Simulation summary

compound, system, method, "highest occupied level of the slab (before the step, relative to vacuum) [eV]", "lowest unoccupied level of the slab (before the step, relative to vacuum) [eV]", "change in the cell's outward dipole (at the transition state, from the surface before the step) [e Å]"
"hydroxylated α-cristobalite SiO2(101) (single silanols, 4.9 OH/nm²)", "reaction O-AlMe(OiPr)* + H2O → O-AlMe(OH)* + iPrOH (co-reactant's ligand exchange; following O-H* + AlMe2(OiPr) → O-AlMe(OiPr)* + CH4; the grafted Al is bonded to one O and one OH of the surface), 1.63 nm² supercell", r2SCAN+rVV10, -6.75, -1.47, 0.37